First-principles data

Calculations on Rb2CuS2 (Immm) with r2SCAN+rVV10 yield a density of 3.88 g/cm³, an energy above competing phases of 53 meV/atom and a cohesive energy of 3.30 eV/atom.
With r2SCAN+rVV10, we obtain for the (10-11) surface of CdSnAs2 (R-3m) a surface energy of 0.67 J/m2.
Calculations on the (001) VNb16TiCr2O14 surface (P4/mmm, no. 123) with r2SCAN yield a surface energy of 1.24 J/m2.
Calculations on Ga3LaO6 (R3, no. 146) with r2SCAN yield a magnetic moment of 0.00 μB/atom.
Calculations on Mn4N3 (R-3m, no. 166) with r2SCAN yield a calculated band gap of 0.00 eV.
Calculations on FeBeSi2 (I-4m2) with r2SCAN yield a density of 4.38 g/cm³, a cohesive energy of 4.29 eV/atom and a states at Fermi level of 0.216 per eV per atom.
Calculations on MnTiGe (P-62m, no. 189) with r2SCAN yield a shear modulus of 75 GPa and a Young's modulus of 185 GPa.
Calculations on Ru3Fe2Mo (R-3m, no. 166) with r2SCAN yield a shear modulus of 101 GPa and a Young's modulus of 265 GPa.
Calculations on Sc3Ge2 (P4/mbm, no. 127) with r2SCAN yield a formation energy of -0.84 eV/atom.
With HSE06, we obtain for Al6TeO12 (R-3, no. 148) a Young's modulus in HSE06 of 410 GPa, a shear modulus in HSE06 of 167 GPa and a bulk modulus of 251 GPa.
Calculations on InGdO2 (P3m1, no. 156) with r2SCAN yield a density of 7.55 g/cm³, an energy above competing phases of 50 meV/atom, a cohesive energy of 5.69 eV/atom and a states at Fermi level of 0.08 per eV per atom.
With r2SCAN+rVV10, we obtain for GeSbBr8 (P-1, no. 2) a volume of 32.6 Å³/atom.
With r2SCAN, we obtain for BaZnPtTe3 (Pmn21) a density of 7.08 g/cm³, an energy above competing phases of 118 meV/atom and a cohesive energy of 3.60 eV/atom.
With r2SCAN, we obtain for the (110) ordered Mg0.25Zn0.75Se surface (Pmn21, no. 31) a surface energy of 0.37 J/m2.
Calculations on MoFe12Bi14O42 (C2, no. 5) with r2SCAN+rVV10 yield a gain of a non-collinear order over the lowest collinear one of 0.0 meV per magnetic atom, a gain of a non-collinear order with the crystal held of 0.0 meV per magnetic atom, a gain of a non-coplanar order over the lowest flat or collinear one of 0.0 meV per magnetic atom, a gain of the lowest order found, collinear or not, over the try's own of 0.0 meV per magnetic atom, a net moment per magnetic atom with spins free to turn of 0.00 μB and a magnetisation with spins free to turn of 0.00 T.
Calculations on GdV (P-1) with r2SCAN yield a formation energy of 0.07 eV/atom.
With r2SCAN, we obtain for IrCaO4 (C2/c, no. 15) a shear modulus of 69 GPa and a Young's modulus of 173 GPa.
Calculations on Cu4Y3HoGe4 (P63mc, no. 186) with r2SCAN+rVV10 yield a density of 7.23 g/cm³, an energy above competing phases of 2 meV/atom and a states at Fermi level of 0.20 per eV per atom.
Calculations on FeLi3N2 (Ibam, no. 72) with r2SCAN yield a magnetic moment of 0.17 μB/atom.
With r2SCAN, we obtain for Mg3Y2C3 (P21/m, no. 11) (treated as non-magnetic) a density of 3.26 g/cm³, a cohesive energy of 4.70 eV/atom and a states at Fermi level of 0.273 per eV per atom.
With r2SCAN+rVV10, we obtain for HfInNaGeTe6 (C2, no. 5) (treated as non-magnetic) a calculated band gap of 0.27 eV.
With HSE06, we obtain for Cd4Sb2O9 (P-3c1) a calculated band gap of 2.25 eV.
With r2SCAN, we obtain for Pd5CoTe4 (C2, no. 5) a largest atomic moment of 1.46 μB, a magnetisation of 0.00 T, a size of the spin polarisation at Fermi level of 0.00 % and a lead of parallel spins over the best other order of -4 meV per magnetic atom.
With r2SCAN, we obtain for Ge2N (P-3m1, no. 164) a magnetic moment of 0.00 μB/atom.